DFT results

orthorhombic MgCd2Se2S(010) slab in Cmc2_1 | r2SCAN meta-GGA | surface energy per unit area: 0.42 J/m2
tetragonal Cu3Al(001) slab in P4/nmm | r2SCAN meta-GGA | surface energy per unit area: 1.38 J/m2